| crystal | symmetry | functional | volume at 300 K with vibrations by a learned potential [Å³ per atom] |
|---|---|---|---|
| LuIrC2 | Amm2 | a learned potential, at 300 K with vibrations, on a structure that the potential relaxed and DFT didn't | 12.81 |